First-principles data

Hf₃SSe₅ in P3m1, no. 156, neutral antisite selenium on the sulfur sublattice (Se_S), supercell size: 36 atoms
functional: HSE06
theoretical widest gap near the Fermi level: 1.109 eV
theoretical gap between filled and empty levels: 1.109 eV

ordered Mg₀.₂₅Cd₀.₂₅Zn₀.₅S in P3m1, no. 156, neutral cadmium vacancy (V_Cd), supercell size: 32 atoms
functional: PBE
mean outward shift of the defect site's first shell of neighbours: -0.146 Å
largest shift of a host atom: 0.180 Å

HfZr₅N₆ in C2/m, no. 12
functional: PET-OMAD-S (machine-learned potential)
lowest optical phonon at the zone centre (negative if imaginary): 134.7 cm⁻¹

ordered Cd₀.₂₅Hg₀.₂₅Zn₀.₅Se₀.₅S₀.₅ in Pm, no. 6
functional: HSE06@PBE
theoretical band gap: 1.4 eV